Rh (No. 225) by LAK → near-Fermi-level density of states (DOS, window half-width ≈ 0.4 eV) 1.386 states/eV per atom
NiCo2S4 (Fd-3m), neutral S-on-Ni antisite, 28-atom cell by r2SCAN-L → near-Fermi-level density of states (DOS, window half-width ≈ 0.4 eV) 0.594 states/eV per atom
Pd9TaMg2 (No. 123), neutral H_i defect, 24-atom cell by r2SCAN+SOC → near-Fermi-level density of states (DOS, window half-width ≈ 0.4 eV) 0.593 states/eV per atom
VHf6Sb2 (No. 157), neutral v_Hf defect (14-fold site), 27-atom cell by HSE → near-Fermi-level density of states (DOS, window half-width ≈ 0.4 eV) 0.518 states/eV per atom
Zr5P2Se4 (No. 12), neutral P_Se defect (6-fold site), 33-atom cell by MS-B86bl → near-Fermi-level density of states (DOS, window half-width ≈ 0.4 eV) 0.356 states/eV per atom
GaZn3Ca (No. 107) by HSE → near-Fermi-level density of states (DOS, window half-width ≈ 0.4 eV) 0.339 states/eV per atom
Ga5As3Te3 (No. 25), Ge_Ga defect (next to 3 As and 1 Te), 1 in 15 by GGA-PBEsol → near-Fermi-level density of states (DOS, window half-width ≈ 0.4 eV) 0.148 states/eV per atom
Ag5Pt6 (No. 12) by vdW-DF-C09 → near-Fermi-level density of states (DOS, window half-width ≈ 0.4 eV) 0.667 states/eV per atom